Computed values

| Formula | Symmetry | Case | Theory | Remark | Result |
|---|---|---|---|---|---|
| intermetallic Hf4IrPd | P4/mcc | Au replacing Pd, substituted fraction x = 1/4 | DFT-LDA | - | density of states within about 0.4 eV of the Fermi level 1.116 states/eV per atom |
| zirconium tin selenide ZrSn3Se8 | P2/m | - | HSE06+D3(BJ) | doubtful | density of states within about 0.4 eV of the Fermi level 0.041 states/eV per atom |
| La3GeSe2 | Immm | - | rev-vdW-DF2 | - | density of states within about 0.4 eV of the Fermi level 0.346 states/eV per atom |
| tantalum niobium tungsten selenide TaNbW2Se8 | P3m1 | - | rVV10 | - | density of states within about 0.4 eV of the Fermi level 0.402 states/eV per atom |
| barium copper phosphide BaCu4P2 | R-3m | Zn replacing Cu (6-fold site), substituted fraction x = 1/16 | DFT (PBEsol) | - | density of states within about 0.4 eV of the Fermi level 0.261 states/eV per atom |
| intermetallic Nb3Au2 | I4/mmm | Ge replacing Au, substituted fraction x = 1/10 | vdW-DF3-opt1 | - | density of states within about 0.4 eV of the Fermi level 0.603 states/eV per atom |
| plutonium silicide PuSi2 | P6/mmm | neutral Pu vacancy defect, 36-atom simulation cell | DFT-LDA | not the ground state | density of states within about 0.4 eV of the Fermi level 1.832 states/eV per atom; spin polarisation near the Fermi level 68.17 %; net spin moment of the cell 57.87 μB; largest spin moment on one atom 4.700 μB |
| KBaTa2O6 | Fm-3m | - | r2SCAN meta-GGA | - | density of states within about 0.4 eV of the Fermi level 0.174 states/eV per atom |
| intermetallic CoGaSn | F-43m | Si replacing Ga, substituted fraction x = 1/8 | HSE06 hybrid DFT | - | density of states within about 0.4 eV of the Fermi level 0.469 states/eV per atom |
| Ru4Zn2SnGe | P4/mmm | Sb substituting for Sn, 1 in 4 | r2SCAN meta-GGA | - | density of states within about 0.4 eV of the Fermi level 0.829 states/eV per atom |
| Sc2Ag3Ga2 | C2/m | Zn substituting for Ga, 1 in 8 | r2SCAN meta-GGA | - | density of states within about 0.4 eV of the Fermi level 0.524 states/eV per atom |
| thorium ruthenium silicide ThRuSi3 | I4mm | - | DFT (PBEsol) | - | density of states within about 0.4 eV of the Fermi level 0.393 states/eV per atom |
| NiAs-type TiSe | - | Sb replacing Ti, substituted fraction x = 1/18 | r2SCAN+D3(BJ) | - | density of states within about 0.4 eV of the Fermi level 0.749 states/eV per atom |
| intermetallic Cu2In3 | P-3m1 | neutral In vacancy defect (6-fold site), 30-atom simulation cell | r2SCAN+SOC | - | density of states within about 0.4 eV of the Fermi level 0.336 states/eV per atom |
| intermetallic HfZr3Bi4 | Pmmn | - | HSE03 | - | density of states within about 0.4 eV of the Fermi level 0.512 states/eV per atom |
| intermetallic MgYSn2 | I4/mmm | - | mBEEF | - | density of states within about 0.4 eV of the Fermi level 0.463 states/eV per atom |